Computed values

| crystal | symmetry | method | smallest direct gap from eigenvalue self-consistent GW0 [eV] |
|---|---|---|---|
| barium zirconium borate | R-3 | evGW0 from r2SCAN | 7.53 |